Simulation summary

PBE0@PBE gives a sheet of 2H-lead diiodide (thickness of 3 layers) a calculated Eg of 3.75 eV. When bulk PbI2 (hexagonal, P-3m1) is measured, the band gap is 2.57 eV.